crystal & space group & system & theory & result \\
\hline
LaY$_{2}$P$_{3}$ & Immm & - & r2SCAN+rVV10 & total magnetic moment per atom 0.0 μB/atom \\
V3MnC2 & Pc & - & r2SCAN & heat of formation -0.4 eV/atom \\
V$_{3}$Mn$_{2}$C$_{4}$ & P$\bar{3}$m1 & - & r2SCAN & heat of formation -0.4 eV/atom \\
Zn2SeS & Pna21 & - & HSE06 & computed smallest direct gap 2.83 eV; volumetric mass density 4.66 g/cm^3; E$_{compound}$ − E$_{competing}$ phases 8 meV per atom \\
SrNiPd$_{4}$ & P$\bar{6}$m2 & double counting: fixed, bands: r2scan, kelvin: 600 & r2SCAN+DMFT at 600 K with a fixed double counting, paramagnetic & charge gap of the paramagnetic DMFT solution 0.0 eV; max. long-lived local moment m$_{z}$ (DMFT, PM phase) 0.79 μ_B; largest equal-time local moment along one axis in DMFT 1.02 μ_B \\
hollandite KRu$_{4}$O$_{8}$ & - & double counting: following, bands: pbesol, kelvin: 600 & PBEsol+DMFT at 600 K & share of the density of states projected onto magnetic ions at the poorer gap edge in dynamical mean-field theory (0 if there is no gap or a wide band sets it) 0.00 % \\
Nb$_{7}$C$_{2}$ & C2/m & spin polarization neglected & r2SCAN & average volume per atom 15 Å³/atom \\
LaAl$_{4}$Si$_{3}$ & Cmcm & - & r2SCAN & computed energy gap 0.0 eV \\